Calculated properties

In4Se3S2 (2 0 -3) in #12 | r2SCAN+rVV10 | work function: 4.78 eV
TaFeSi in Pnma, (101) surface | DFT-r2SCAN | work function: 4.33 eV
NbNi2Ir (0 0 1) in #63, NM calculation | DFT-r2SCAN | work function: 5.02 eV
LaRuSn2 (1 1 2) in #63 | DFT-r2SCAN | work function: 3.62 eV
AlTi2V2N3 (10-10) in #194 | DFT-r2SCAN | work function: 3.47 eV
β-Rh2As (1 0 1) | DFT-PBEsol | work function: 4.93 eV
MnP-type RhSb (2 1 0) | DFT-r2SCAN | work function: 4.83 eV
Ti6CN in P-31c, (2-1-12) surface | DFT-PBEsol | work function: 3.93 eV
ZrOs (1 1 0) in #221 | DFT (LDA) | work function: 4.55 eV
HfOs (1 0 0) in #221 | DFT-r2SCAN | work function: 3.34 eV
Nb2Te (0 0 1) in #12 | r2SCAN+D4 | work function: 3.74 eV
FeCo4Al3 (1 0 4) in #123 | DFT-r2SCAN | work function: 4.89 eV
Hf2OsIr (2 1 1) in #225 | r2SCAN+rVV10 | work function: 3.97 eV
Sc2V2C3 (0 0 1) in #12 | r2SCAN+rVV10 | work function: 4.04 eV
HfCuSiAs (1 0 3) in #129 | DFT-r2SCAN | work function: 4.33 eV
Hf5Al3N (10-10) in #193 | DFT-r2SCAN | work function: 4.64 eV
YZr2N3 (01-13) in #164 | DFT-r2SCAN | work function: 2.43 eV
Y2Ni15Cu2 in R-3m, (10-11) surface | DFT-r2SCAN | work function: 4.07 eV
Fe5Ga2Si in I4/mmm, (112) surface | DFT-r2SCAN | work function: 4.29 eV
Ti4SiN3 (10-10) in #194 | DFT-r2SCAN | work function: 3.22 eV
Ho6TlGa2 (0 1 1) in #71 | DFT-r2SCAN | work function: 3.37 eV
Zr2CSe MAX phase (10-10) | DFT-PBEsol | work function: 3.56 eV
Zr4BN2 (0 2 3) in #63 | DFT-r2SCAN | work function: 3.65 eV
Tb2Co2In (0 4 1) in #65 | DFT-r2SCAN | work function: 3.61 eV